Simulation summary

Formula; System; Theory; Remark; Result
amorphous InGaO_x (In/Ga = 2/1); O atom (bonded to 4 In at 2.15 to 2.36 Å), defect-free, quenched sample 4; DFT (r2SCAN); "such values missed their lab check; a learned potential made the glass"; "¹⁷O quadrupolar coupling constant C_Q 2.65 MHz; electric-field-gradient (EFG) asymmetry η 0.48"
Ga2O3 with an amorphous structure; O atom (bonded to 3 Ga at 1.80 to 1.99 Å), defect-free, quenched sample 7; HSE06 on r2SCAN geometries; "such values missed their lab check; a learned potential made the glass"; ¹⁷O quadrupolar coupling constant C_Q 4.02 MHz
amorphous InGaO_x (In/Ga = 1/2); "O atom (bonded to 3 Ga; 2.37 Å from the defect) at an O vacancy holding one H (charge -1; as H on metal; the missing O was bonded to 1 In and 3 Ga; nearest metals Ga at 1.4 Å, Ga at 2.0 Å, Ga at 2.3 Å, In at 3.1 Å and Ga at 3.3 Å)"; DFT (r2SCAN); "such values missed their lab check; a learned potential made the glass; metals trap two of the electrons, and in HSE06 such forms are almost never as stable as charge +1"; "¹⁷O quadrupolar coupling constant C_Q 5.43 MHz; electric-field-gradient (EFG) asymmetry η 0.19"
amorphous InGaO_x (In/Ga = 1/1); "O atom (bonded to 2 In and 1 Ga; 2.95 Å from the defect) at an O vacancy (charge 0; the missing O was bonded to 3 In and 1 Ga; nearest metals In at 1.7 Å, Ga at 1.8 Å, In at 2.2 Å, In at 2.6 Å and Ga at 3.0 Å)"; DFT (r2SCAN); "such values missed their lab check; a learned potential made the glass"; "¹⁷O quadrupolar coupling constant C_Q 4.14 MHz; electric-field-gradient (EFG) asymmetry η 0.46"
amorphous InGaZnO4 of low density (5.24 g/cm³); "O atom (bonded to 2 In and 1 Zn; 3.68 Å from the defect) at an O vacancy with one H 2.1 Å away (charge -1; as H on metal; the missing O was bonded to 2 Ga and 1 Zn; the metals nearest to the vacant site are Ga at 1.4 Å, Ga at 1.4 Å, Zn at 1.9 Å, Ga at 3.8 Å and In at 3.8 Å)"; DFT (r2SCAN); "such values missed their lab check; a learned potential made the glass; metals trap two of the electrons, and in HSE06 such forms are almost never as stable as charge +1"; "¹⁷O quadrupolar coupling constant C_Q 4.59 MHz; electric-field-gradient (EFG) asymmetry η 0.30"
amorphous InZnO_x (In/Zn = 2/1); "O atom (bonded to 3 In and 1 Zn; 3.57 Å from the defect) at interstitial H (charge -1; as a hydroxyl; nearest metals Zn at 2.4 Å, In at 2.5 Å, Zn at 2.6 Å, In at 2.8 Å and In at 3.1 Å)"; DFT (r2SCAN); "such values missed their lab check; a learned potential made the glass; metals trap two of the electrons, and in HSE06 such forms are almost never as stable as charge +1; includes a lasting rearrangement of the glass; the sign means little, as η is near 1"; "¹⁷O quadrupolar coupling constant C_Q -2.46 MHz; electric-field-gradient (EFG) asymmetry η 0.95"
amorphous InGaO_x (In/Ga = 3/1); "O atom (bonded to 2 In and 2 Ga; 2.84 Å from the defect) at interstitial H (charge -1; as H on metal; nearest metals Ga at 1.6 Å, Ga at 2.9 Å, In at 2.9 Å, In at 3.0 Å and Ga at 3.2 Å)"; HSE06 on r2SCAN geometries; "such values missed their lab check; a learned potential made the glass; usually not the lowest form at this charge"; ¹⁷O quadrupolar coupling constant C_Q -2.98 MHz
non-crystalline In–Ga–Zn oxide with [In]:[Ga]:[Zn] = 2:3:1; "O atom (bonded to 2 In and 1 Ga; 3.26 Å from the defect) at an O vacancy with one H 5.5 Å away (charge +1; as H on metal; the missing O was bonded to 1 In and 2 Ga; the metals nearest to the vacant site are Ga at 1.8 Å, Ga at 2.1 Å, In at 2.3 Å, Ga at 2.8 Å and Ga at 3.3 Å)"; HSE06 on r2SCAN geometries; "such values missed their lab check; a learned potential made the glass"; ¹⁷O quadrupolar coupling constant C_Q 5.81 MHz
non-crystalline In–Ga–Zn oxide with [In]:[Ga]:[Zn] = 2:1:3; "O atom (bonded to 2 In and 1 Zn; 2.86 Å from the defect) at interstitial H (charge -1; as H on metal; nearest metals Zn at 1.6 Å, Zn at 1.7 Å, Zn at 2.8 Å, Zn at 2.8 Å and Ga at 3.0 Å)"; HSE06 on r2SCAN geometries; "such values missed their lab check; a learned potential made the glass; usually not the lowest form at this charge"; ¹⁷O quadrupolar coupling constant C_Q 4.70 MHz
amorphous In-Zn oxide (In:Zn = 1:3); "O atom (bonded to 2 In and 2 Zn; 3.14 Å from the defect) at an O vacancy (charge 0; the missing O was bonded to 4 Zn; nearest metals Zn at 1.6 Å, Zn at 1.8 Å, Zn at 1.9 Å, Zn at 2.1 Å and Zn at 3.5 Å)"; HSE06 on r2SCAN geometries; "such values missed their lab check; a learned potential made the glass"; ¹⁷O quadrupolar coupling constant C_Q 2.91 MHz
amorphous Ga-Zn oxide (Ga:Zn = 5:1); "O atom (bonded to 3 Ga; 1.68 Å from the defect) at interstitial H (charge +1; as a hydroxyl; nearest metals Ga at 2.3 Å, Ga at 2.4 Å, Ga at 2.7 Å, Ga at 2.9 Å and Ga at 3.0 Å)"; DFT (r2SCAN); "such values missed their lab check; a learned potential made the glass"; "¹⁷O quadrupolar coupling constant C_Q 3.80 MHz; electric-field-gradient (EFG) asymmetry η 0.81"
amorphous InZnO_x (In/Zn = 1/2); "O atom (bonded to 4 In; 4.00 Å from the defect) at an O vacancy with one H 2.4 Å away (charge -1; as H on metal; the missing O was bonded to 2 In and 2 Zn; the metals nearest to the vacant site are In at 1.8 Å, Zn at 2.2 Å, In at 2.4 Å, Zn at 2.4 Å and Zn at 3.5 Å)"; LAK on r2SCAN geometries; "such values missed their lab check; a learned potential made the glass; it may ionize in a larger cell; metals trap two of the electrons, and in HSE06 such forms are almost never as stable as charge +1"; ¹⁷O quadrupolar coupling constant C_Q 2.15 MHz
amorphous Ga-Zn oxide (Ga:Zn = 2:1); "O atom (bonded to 2 Ga and 2 Zn; 3.98 Å from the defect) at an O vacancy (charge +2; the missing O was bonded to 2 Ga and 1 Zn; nearest metals Ga at 2.1 Å, Zn at 2.1 Å, Ga at 2.5 Å, Zn at 2.8 Å and Ga at 3.1 Å)"; DFT (r2SCAN); "such values missed their lab check; a learned potential made the glass; includes a lasting rearrangement of the glass"; "¹⁷O quadrupolar coupling constant C_Q 2.19 MHz; electric-field-gradient (EFG) asymmetry η 0.81"
non-crystalline In–Ga–Zn oxide with [In]:[Ga]:[Zn] = 4:1:1; "O atom (bonded to 3 In and 1 Zn; 3.98 Å from the defect) at interstitial H (charge +1; as a hydroxyl; nearest metals In at 2.5 Å, Zn at 2.5 Å, In at 2.6 Å, In at 2.8 Å and In at 3.0 Å)"; DFT (r2SCAN); "such values missed their lab check; a learned potential made the glass"; "¹⁷O quadrupolar coupling constant C_Q -2.84 MHz; electric-field-gradient (EFG) asymmetry η 0.66"
amorphous GaZnO_x (Ga/Zn = 1/5); O atom (bonded to 1 Ga and 3 Zn at 1.84 to 2.14 Å) (the lower in coupling of 2 such), defect-free, quenched sample 3; DFT (r2SCAN); "such values missed their lab check; a learned potential made the glass; the sign means little, as η is near 1"; "¹⁷O quadrupolar coupling constant C_Q -2.39 MHz; electric-field-gradient (EFG) asymmetry η 0.94"
amorphous In-Ga-Zn oxide (In:Ga:Zn = 3:2:1); "O atom (bonded to 2 In, 1 Ga and 1 Zn; 3.47 Å from the defect) at an O vacancy holding one H (charge -1; as H on metal; the missing O was bonded to 2 In, 1 Ga and 1 Zn; nearest metals Ga at 1.9 Å, Zn at 2.1 Å, In at 2.2 Å, In at 2.4 Å and In at 3.6 Å)"; DFT (r2SCAN); "such values missed their lab check; a learned potential made the glass; it may ionize in a larger cell; metals trap two of the electrons, and in HSE06 such forms are almost never as stable as charge +1"; "¹⁷O quadrupolar coupling constant C_Q 2.39 MHz; electric-field-gradient (EFG) asymmetry η 0.33"
amorphous In-Ga oxide (In:Ga = 1:5); "O atom (bonded to 3 Ga; 3.40 Å from the defect) at an O vacancy holding one H (charge +1; as H on metal; the missing O was bonded to 1 In and 2 Ga; nearest metals Ga at 1.8 Å, In at 2.3 Å, Ga at 3.0 Å, Ga at 3.6 Å and Ga at 3.7 Å)"; HSE06 on r2SCAN geometries; "such values missed their lab check; a learned potential made the glass; includes a lasting rearrangement of the glass"; ¹⁷O quadrupolar coupling constant C_Q 5.43 MHz
non-crystalline In–Ga–Zn oxide with [In]:[Ga]:[Zn] = 2:1:2; O atom (bonded to 1 In, 1 Ga and 2 Zn at 1.90 to 2.12 Å), defect-free, quenched sample 6; DFT (r2SCAN); "such values missed their lab check; a learned potential made the glass"; "¹⁷O quadrupolar coupling constant C_Q 2.16 MHz; electric-field-gradient (EFG) asymmetry η 0.13"
non-crystalline In–Ga–Zn oxide with [In]:[Ga]:[Zn] = 1:3:6; "O atom (bonded to 4 Zn; 2.60 Å from the defect) at interstitial H (charge -1; as H on metal; nearest metals Zn at 1.7 Å, Ga at 1.9 Å, Zn at 2.1 Å, Ga at 2.4 Å and Zn at 2.9 Å)"; HSE06 on r2SCAN geometries; "such values missed their lab check; a learned potential made the glass; usually not the lowest form at this charge"; ¹⁷O quadrupolar coupling constant C_Q 1.47 MHz
non-crystalline In–Ga–Zn oxide with [In]:[Ga]:[Zn] = 1:4:1; "O atom (bonded to 1 In, 1 Ga and 1 Zn; 3.86 Å from the defect) at an O vacancy holding one H (charge +1; as H on metal; the missing O was bonded to 1 In and 2 Ga; nearest metals Ga at 2.0 Å, In at 2.1 Å, Ga at 2.2 Å, Ga at 3.1 Å and In at 3.6 Å)"; LAK on r2SCAN geometries; "such values missed their lab check; a learned potential made the glass"; ¹⁷O quadrupolar coupling constant C_Q 4.79 MHz
non-crystalline In–Ga–Zn oxide with [In]:[Ga]:[Zn] = 1:3:2; "O atom (bonded to 2 In and 1 Ga; 2.61 Å from the defect) at an O vacancy (charge +2; the missing O was bonded to 2 Ga and 1 Zn; nearest metals Ga at 2.0 Å, Zn at 2.2 Å, Ga at 2.2 Å, Ga at 2.9 Å and Ga at 2.9 Å)"; DFT (r2SCAN); "such values missed their lab check; a learned potential made the glass"; "¹⁷O quadrupolar coupling constant C_Q 4.97 MHz; electric-field-gradient (EFG) asymmetry η 0.53"
amorphous InZnO_x (In/Zn = 5/1); "O atom (bonded to 4 In; 3.14 Å from the defect) at an O vacancy (charge 0; the missing O was bonded to 2 In and 1 Zn; nearest metals Zn at 1.7 Å, In at 2.1 Å, In at 2.5 Å, Zn at 2.7 Å and In at 3.0 Å)"; HSE06 on r2SCAN geometries; "such values missed their lab check; a learned potential made the glass; it may ionize in a larger cell"; ¹⁷O quadrupolar coupling constant C_Q 3.74 MHz
non-crystalline In–Ga–Zn oxide with [In]:[Ga]:[Zn] = 5:1:6; "O atom (bonded to 1 In and 2 Zn; 3.99 Å from the defect) at interstitial H (charge +1; as a hydroxyl; nearest metals Zn at 2.2 Å, In at 2.5 Å, Zn at 2.5 Å, In at 2.5 Å and In at 2.6 Å)"; HSE06 on r2SCAN geometries; "such values missed their lab check; a learned potential made the glass"; ¹⁷O quadrupolar coupling constant C_Q -3.62 MHz
amorphous GaZnO_x (Ga/Zn = 1/1); "O atom (bonded to 1 Ga and 2 Zn; 3.12 Å from the defect) at an O vacancy (charge 0; the missing O was bonded to 1 Ga and 2 Zn; nearest metals Ga at 1.5 Å, Zn at 1.6 Å, Zn at 1.7 Å, Zn at 3.5 Å and Zn at 3.6 Å)"; HSE06 on r2SCAN geometries; "such values missed their lab check; a learned potential made the glass"; ¹⁷O quadrupolar coupling constant C_Q 4.23 MHz
In2O3 with an amorphous structure; "O atom (bonded to 3 In; 2.81 Å from the defect) at two interstitial H from a split H2 (charge 0; as one H on metal and a hydroxyl; the metals nearest to either H are In at 1.9 Å, In at 2.1 Å, In at 2.6 Å, In at 2.6 Å and In at 3.1 Å)"; HSE06 on r2SCAN geometries; "such values missed their lab check; a learned potential made the glass; includes a lasting rearrangement of the glass"; ¹⁷O quadrupolar coupling constant C_Q 2.90 MHz
non-crystalline In–Ga–Zn oxide with [In]:[Ga]:[Zn] = 5:1:3; "O atom (bonded to 2 In and 2 Zn; 2.90 Å from the defect) at an O vacancy with one H 2.5 Å away (charge -1; as H on metal; the missing O was bonded to 2 In, 1 Ga and 1 Zn; the metals nearest to the vacant site are In at 1.8 Å, In at 1.9 Å, In at 2.7 Å, In at 3.3 Å and Ga at 3.6 Å)"; HSE06 on r2SCAN geometries; "such values missed their lab check; a learned potential made the glass; it may ionize in a larger cell; metals trap two of the electrons, and in HSE06 such forms are almost never as stable as charge +1"; ¹⁷O quadrupolar coupling constant C_Q -1.87 MHz
amorphous In-Zn oxide (In:Zn = 1:5); "O atom (bonded to 4 Zn; 3.65 Å from the defect) at an O vacancy (charge +2; the missing O was bonded to 4 Zn; nearest metals Zn at 1.7 Å, Zn at 2.4 Å, Zn at 2.7 Å, Zn at 2.9 Å and In at 3.1 Å)"; DFT (r2SCAN); "such values missed their lab check; a learned potential made the glass; includes a lasting rearrangement of the glass; the sign means little, as η is near 1"; "¹⁷O quadrupolar coupling constant C_Q 1.63 MHz; electric-field-gradient (EFG) asymmetry η 0.91"
non-crystalline In–Ga–Zn oxide with [In]:[Ga]:[Zn] = 3:1:1; "O atom (bonded to 3 In; 2.69 Å from the defect) at interstitial H (charge -1; as H on metal; nearest metals Zn at 1.9 Å, In at 1.9 Å, In at 2.1 Å, In at 3.1 Å and In at 3.2 Å)"; DFT (r2SCAN); "such values missed their lab check; a learned potential made the glass; usually not the lowest form at this charge; includes a lasting rearrangement of the glass"; "¹⁷O quadrupolar coupling constant C_Q 3.90 MHz; electric-field-gradient (EFG) asymmetry η 0.54"